{"formula": "Q³ α-cristobalite SiO2(101) surface (4.9 SiOH nm⁻²)", "case": "band of the S-H stretch of SH bonded to Hf (one mode per cell) at the reacting site after the step O-HfBr3* + H2S → O-HfBr2(SH)* + HBr (earlier: HfBr4 binds at O-H and loses Br as HBr), slab model with a cell area of 1.6 nm²", "xc": "r2SCAN+rVV10", "remark": "such values missed their lab check in r2SCAN+rVV10; the product may have lower forms", "harmonic wavenumber [cm-1]": 2661, "anharmonic wavenumber (Morse estimate) [cm-1]": 2554, "harmonic wavenumber with D in place of H [cm-1]": 1910}
{"formula": "amorphous InGaZnO4 slab bearing 6.9 OH per square nanometer of surface", "case": "band of the antisymmetric C-H stretch of CH2 bonded to C and N (2 modes per cell) at the reacting site before the step O-H* + O-SiH2(NEt2)* → (O)2SiH2* + HNEt2 (earlier: SiH2(NEt2)2 binds at O-H and loses NEt2 as HNEt2), slab model with a cell area of 1.2 nm²", "xc": "r2SCAN+rVV10", "remark": "such values missed their lab check in r2SCAN+rVV10; one small patch, and a learned potential made the glass", "harmonic wavenumber (intensity-weighted mean) [cm-1]": 3040, "anharmonic wavenumber (Morse estimate) [cm-1]": 2910, "harmonic wavenumber with D in place of H [cm-1]": 2253}